Calculated properties

A (100) slab of SnZrBa2O6 (Fm-3m) was studied in r2SCAN meta-GGA, where its surface energy equals 1.21 J/m2.